Calculated properties

* MoS2, recoiling Mo atom, 2H polytype, bonded to 6 S, 150-atom cell at 0 K, at r2SCAN+rVV10's lattice, kicked along [-1 0.52 0.48 0.11], 36° from pointing at a bonded neighbour, on a line that passes 0.9 Å from the Mo atom 3.0 Å ahead, one trajectory after a recoil of 32.6 eV: PBEsol on r2SCAN geometries (remark: not checked against measurements) trajectory's peak potential energy above that of the defect-free crystal 22.88 eV
* Si2N2O, lattice Si atom given an initial recoil energy, sinoite-type lattice with c < b < a, bonded to 3 N, 1 O, 200-atom cell at 0 K, recoil direction about 3° from [-100] and 15° from a bond to a neighbour, its line 0.2 Å off the Si atom 3.1 Å ahead, one trajectory, recoil energy 27.1 eV: r²SCAN (remark: not checked against measurements) trajectory's peak potential energy above that of the defect-free crystal 21.45 eV
* BN in F-43m, lattice B atom given an initial recoil energy, single 35.7 eV recoil along [-1 -0.72 0.65] in a 184-atom cell at 0 K, 4-fold N coordination, launched 11° from the vector to a bonded neighbour, initial line of flight passing 0.3 Å from the N atom 1.5 Å ahead: PBEsol on r2SCAN geometries (remark: not checked against measurements) trajectory's peak potential energy above that of the defect-free crystal 25.70 eV
* Sb2Te3, lattice Te atom given an initial recoil energy, tetradymite structure, PKA bonded to 6 Sb, 140-atom supercell at 0 K, r2SCAN+rVV10 lattice constants, recoil direction [0.07 -1 0.93 0.13], 47° off the nearest bond direction, impact parameter 1.9 Å to the Te atom 4.0 Å ahead, single trajectory at a PKA energy of 13.1 eV: HSE06 on r2SCAN geometries (remark: not checked against measurements) trajectory's peak potential energy above that of the defect-free crystal 9.20 eV
* AlN in P63mc, lattice Al atom given an initial recoil energy, wurtzite, coordinated by 4 N, 192-atom supercell at 0 K, recoil direction about 3° from [10-10] and 59° from the direction to a bonded neighbor, impact parameter 0.5 Å with the N atom 3.6 Å ahead, single trajectory at a recoil energy of 97.2 eV: r2SCAN molecular dynamics potential energy increase ΔU with respect to the ideal lattice after 35.63 fs 50.13 eV, potential energy increase ΔU with respect to the ideal lattice after 54.58 fs 64.78 eV, potential energy increase ΔU with respect to the ideal lattice after 82.19 fs 66.05 eV, potential energy increase ΔU with respect to the ideal lattice after 122.27 fs 52.44 eV, potential energy increase ΔU with respect to the ideal lattice after 179.98 fs 44.08 eV, potential energy increase ΔU with respect to the ideal lattice after 270.8 fs 36.85 eV
* HfO2, lattice O atom given an initial recoil energy, baddeleyite-type monoclinic cell, a < b < c, β = 99°, recoil atom bonded to 3 Hf, 192-atom supercell at 0 K, PKA direction [-0.48 0.21 1], 46° off the direction to a bonded neighbour, impact parameter 1.1 Å to the O atom 2.5 Å ahead, single trajectory, PKA energy 88.7 eV: r2SCAN molecular dynamics (remark: the pseudopotentials are a few % off in the closest collision) potential energy increase ΔU with respect to the ideal lattice after 2.41 fs 5.69 eV, potential energy increase ΔU with respect to the ideal lattice after 3.82 fs 12.28 eV, potential energy increase ΔU with respect to the ideal lattice after 5.65 fs 15.12 eV, potential energy increase ΔU with respect to the ideal lattice after 8.3 fs 26.39 eV, potential energy increase ΔU with respect to the ideal lattice after 12.55 fs 28.58 eV, potential energy increase ΔU with respect to the ideal lattice after 18.33 fs 16.98 eV